With HSE, we obtain for Ga3PdAgRhY3 (P-6) a density of states within about 0.2 eV of the Fermi level of 0.644 states/eV per atom. With WC, we obtain for HfTe2 (hafnium ditelluride) (P63mc) (+1.6% biaxial strain in the (0001) plane) a density of states within about 0.2 eV of the Fermi level of 0.255 states/eV per atom. With r²SCAN, we obtain for InAuPd (I4mm) (-2.25% uniaxial strain along [001]) a density of states within about 0.2 eV of the Fermi level of 0.342 states/eV per atom, a mean Fermi velocity of 10.95 10⁵ m/s, an energy relative to the unstrained cell of 1.960 meV/atom and a uniaxial stress, positive in tension of -1.426 GPa. With DFT-LDA, we obtain for SnAu2Sb2 (R-3m) a density of states within about 0.2 eV of the Fermi level of 0.476 states/eV per atom. With HSE, we obtain for rhombohedral bismuth (R-3m) (remark: doubtful: the k-mesh, or the interpolation on it, may be too coarse) a density of states within about 0.2 eV of the Fermi level of 0.046 states/eV per atom. Calculations on In (indium) (Im-3m) with r²SCAN yield a density of states within about 0.2 eV of the Fermi level of 0.452 states/eV per atom and a mean Fermi velocity of 15.53 10⁵ m/s. With r2SCAN+SOC, we obtain for Nb2WV2 (R-3m) a density of states within about 0.2 eV of the Fermi level of 1.245 states/eV per atom. Calculations on WHg3N4 (I-42m) (+2% uniaxial strain along [001], other dimensions held) with GGA-PBEsol yield a density of states within about 0.2 eV of the Fermi level of 0.162 states/eV per atom, an energy relative to the unstrained cell of 2.452 meV/atom and a uniaxial stress, positive in tension of 2.846 GPa. Calculations on MoV2S6 (P-6m2) with MS-B86bl yield a density of states within about 0.2 eV of the Fermi level of 0.142 states/eV per atom, a spin polarisation near the Fermi level of -72.22 % and a largest spin moment on one atom of 0.994 μB. Calculations on PdSr2RaO5 (Immm) (+1.6% uniaxial strain along [010]) with v2-sregTM yield a density of states within about 0.2 eV of the Fermi level of 0.241 states/eV per atom. With GGA-PBEsol, we obtain for WAs2 (tungsten diarsenide) (Cmc21) (-1.5% uniaxial strain along [001]) a density of states within about 0.2 eV of the Fermi level of 0.213 states/eV per atom, an energy relative to the unstrained cell of 2.436 meV/atom and a uniaxial stress, positive in tension of -3.106 GPa. With r²SCAN, we obtain for Pt3Si (C2/m) (-3% biaxial strain in the (100) plane, other dimensions held) a density of states within about 0.2 eV of the Fermi level of 0.183 states/eV per atom, an energy relative to the unstrained cell of 46.61 meV/atom and a mean in-plane stress, positive in tension of -18.29 GPa.